CdInAlO4 (space group R3m), N substituting for O (site 4 of 4), 1 in 16 / PBEsol / net spin moment of the cell: 0.999 μB / largest spin moment on one atom: 0.441 μB
orthorhombic Mo1 O4 W1 (space group Cmmm, orthorhombic) / r2SCAN / energy of formation: -2.06 eV/atom
tetragonal Cl12 Fe1 Rb4 Sb1 (space group P4/mmm, tetragonal), neutral Va_{Cl} defect (site 2 of 4), supercell size: 36 atoms / PBEsol / density of states within about 0.4 eV of the Fermi level: 0.215 states/eV per atom / spin polarisation near the Fermi level: 43.44 % / net spin moment of the cell: 9.033 μB / largest spin moment on one atom: 3.811 μB
Cd1 Mg1 S2, (112̄0)-cut slab, parent-cubic {110} orientation, with a thickness of about 8 Å / r2SCAN / ionization energy: 6.57 eV
orthorhombic C1 N1 Zr2 (space group Pmmm, orthorhombic), S_{N} defect, +3% equibiaxial strain in (100) ∥ cubic {110}, replacing 1 in every 8 / PBE (remark: doubtful: it includes the strain energy of another functional's geometry) / substitution energy: 1.29 eV
monoclinic In4 S1 Se3 (space group Pm, monoclinic) / PBEsol / volume: 25.0 Å³/atom
rhombohedral In1 O3 Sc1(112̄0) (space group R3c, rhombohedral), film 10.8 angstroms in thickness / r2SCAN / calculated smallest direct gap: 2.607 eV
cubic Br2 Hg3 Te2 (space group I2₁3, cubic), neutral Va_{Br} defect, supercell size: 28 atoms / PBEsol / mean outward shift of the defect site's first shell of neighbours: 0.460 Å / largest shift of a host atom: 0.461 Å
rhombohedral Hg1 Pb1 S2(112̄0) (space group R3m, rhombohedral), film 4.1 angstroms in thickness / HSE06@PBE / calculated band gap: 2.73 eV
monoclinic As1 In4 Mg2 Sb1 (space group Cc, monoclinic) / LAK (remark: doubtful) / density of states within about 0.4 eV of the Fermi level: 0.250 states/eV per atom
trigonal Ir1 Ru1 (space group P3̄m1, trigonal) / PET-MAD-S 1.6 (machine-learned potential) / energy of formation: -0.03 eV/atom
orthorhombic Hg1 K1 Ni1 O4 Rb3 (space group Amm2, orthorhombic) / HSE06 / net moment: 0.20 μB/atom
Co2NiSi6 (space group P-3m1), Sb substituting for Si (next to 1 Co and 3 Ni), 1 in 24 / r2SCAN / substitution energy: 1.87 eV
hexagonal As2 Au1 Ba2 Pt1(112̄0) (space group P6̄m2, hexagonal), film 6.6 angstroms in thickness / PBEsol / work function: 3.43 eV
FeCo3PdNi3 (space group P4mm) / PBE / lattice constant a: 3.612 Å / density: 9.188 g/cm³ / mean distance to the nearest neighbour: 2.509 Å / mean distance from Pd to its 12 nearest neighbours: 2.570 Å
vacancy-ordered double perovskite Cs2GeCl6 (space group Fm-3m), Zr substituting for Ge, 1 in 4 / PBE / lattice constant a: 10.62 Å / mean distance from the doped site to its 6 nearest neighbours: 2.486 Å / change in volume per atom: 1.125 %
monoclinic Hf1 Pt1 S4 (space group P2/m, monoclinic) / rev-vdW-DF2 / calculated band gap: 0.67 eV
indium(I) iodide (InI), (001)-cut slab, ≈12 Å thick, In → K substitution at the outermost In sites / HSEsol / calculated smallest direct gap: 2.613 eV
NbWGeSi3 (space group Amm2), (010) surface, 6.9 Å film / MACE-MPA-0 (machine-learned potential) / surface energy: 1.63 J/m2
cubic Ag2 Cd1 Li1(110) (space group Fm3̄m, cubic), film 6.9 angstroms in thickness / PBE+D3(BJ) (remark: doubtful: it includes the strain energy of another functional's geometry) / surface energy: 1.21 J/m2
tetragonal ZGP (ZnGeP₂) (space group P4̄m2, tetragonal), neutral Va_{Zn} defect, supercell size: 32 atoms / r2SCAN / mean outward shift of the defect site's first shell of neighbours: -0.191 Å / largest shift of a host atom: 0.220 Å
trigonal N2 Ta1 W1(112̄0) (space group P3m1, trigonal), film 7.5 angstroms in thickness / LDA / surface energy: 1.68 J/m2
rhombohedral Li1 O6 Sb1 Sn1 Ti1 (space group R3, rhombohedral) / rSCAN (remark: doubtful: it includes the strain energy of another functional's geometry) / energy of formation: -2.12 eV/atom
orthorhombic In2 N3 Sc1(100) (space group Cmc2₁, orthorhombic), film 10.7 angstroms in thickness / PET-OMat-S (machine-learned potential) / surface energy: 1.34 J/m2